crystal & case & theory & remark & lowest-formation-energy charge state with the Fermi level at the valence band edge of amorphous Al$_{2}$O$_{3}$ [e] & stable charge state with the Fermi level at the conduction band minimum of a-Al$_{2}$O$_{3}$ [e] \\
\hline
V_O with 2 added H near the a-Al$_{2}$O$_{3}$/a-SiO$_{2}$ interface & distance from interface 1 into the amorphous Al$_{2}$O$_{3}$: 2.6 Å & HSE06 & one site in one model; shallow levels aren't counted; the passivant doesn't stay bonded at the defect; includes a wider rearrangement of the stack & 4 & 0.00 \\